Calculated properties

According to MACE-MPA-0+D3(BJ) (machine-learned potential), InGaAl6As8 (space group P1) has an energy of mixing from GaAl3As4 and InAl3As4 in the Cc structure of 2.370 meV/atom.